Simulation summary

compound  space group  case  theory  remark  result
Mo2Ag2Cu  I4mm  at 4 GPa  PET-OMat-S (machine-learned potential)  -  lowest zone-center optical phonon frequency (negative if imaginary) 77.98 cm⁻¹
ZnRh₂In  Fm-3m, No. 225  -  hybrid DFT (HSE06)  -  lowest zone-center optical phonon frequency (negative if imaginary) 177.7 cm⁻¹
cubic antiperovskite Sr₃PbO  -  -  DFT (PBEsol)  -  lowest zone-center optical phonon frequency (negative if imaginary) 72.23 cm⁻¹
TiCrRu₅Ir  Amm2, No. 38  P = 8 GPa  DFT (r2SCAN)  -  lowest zone-center optical phonon frequency (negative if imaginary) 108.1 cm⁻¹
MgB₂GeO₆  R-3, No. 148  -  DFT (r2SCAN)  -  lowest zone-center optical phonon frequency (negative if imaginary) 273.4 cm⁻¹; average high-frequency dielectric constant 3.157; orientationally averaged refractive index in the long-wavelength limit 1.777; linear birefringence (e-ray index minus o-ray index) -0.124
CuGaSnTe₄  I-4, No. 82  in the CuAlSnTe₄ lattice  hybrid DFT (HSE06)  -  lowest zone-center optical phonon frequency (negative if imaginary) 53.51 cm⁻¹
TiCuIn  P6₃mc, No. 186  in the HfCuIn lattice  SevenNet-l3i5 (machine-learned potential)  doubtful: it relaxed to a cell whose proportions differ from the given one's by over 8%  lowest zone-center optical phonon frequency (negative if imaginary) 72.09 cm⁻¹
ordered In₀.₅Ga₀.₅P₀.₅As₀.₅  Pmc2₁, No. 26  -  DFT (r2SCAN)  -  lowest zone-center optical phonon frequency (negative if imaginary) 54.51 cm⁻¹; average lattice thermal conductivity at 300 K 25.67 W/(m K); directionally averaged lattice thermal conductivity at 300 K without isotope scattering 25.89 W/(m K)
Cu3Au-type Ni₃In  -  ε_[001] = -2.4%, uniaxial  DFT (r2SCAN)  -  lowest zone-center optical phonon frequency (negative if imaginary) 135.2 cm⁻¹
Mg₄NiCu  I422, No. 97  -  hybrid DFT (HSE06)  -  lowest zone-center optical phonon frequency (negative if imaginary) 102.0 cm⁻¹
Sr3Ga2O6  I4/mmm  -  hybrid DFT (HSE06)  -  lowest zone-center optical phonon frequency (negative if imaginary) 84.70 cm⁻¹
Ti2MoPt  Fm-3m  on the lattice of Hf2MoPt  DFT (r2SCAN)  -  lowest zone-center optical phonon frequency (negative if imaginary) 119.6 cm⁻¹